First-principles data

r²SCAN run on trigonal CaAg2S2 in P-3m1 finished: B_0 = 66 GPa